Computed values

| compound | space group | case | theory | result |
|---|---|---|---|---|
| CoVSi | F$\bar{4}$3m | Pd$_{\mathrm{Co}}$, 25% Pd | r2SCAN | length of lattice vector a 5.473 Å; average distance from the dopant site to its 8 nearest neighbors 2.451 Å; change in cell volume per atom 5.240 % |
| GeSi$_{2}$N$_{4}$ | Pm | neutral v$_{\mathrm{Ge}}$ (site 2 of 2), 28-atom cell | r2SCAN+D3(BJ) | total spin magnetic moment of the cell 4 μ_B; maximum spin magnetic moment on a single atom 0.746 μ_B |
| PdCo$_{2}$ | P$\bar{3}$m1 | Zn$_{\mathrm{Co}}$, 25% Zn | PBEsol | N(E) within ~0.4 eV of E$_{F}$ 1.031 states/eV per atom; spin polarization around the Fermi energy -59.51 %; total spin magnetic moment of the cell 5.501 μ_B; maximum spin magnetic moment on a single atom 1.851 μ_B |
| ordered PbTe$_{0.5}$S$_{0.5}$ (11$\bar{2}$0) | R$\bar{3}$m | 10.9 Å film | r2SCAN | CBM depth below vacuum 4.1 eV |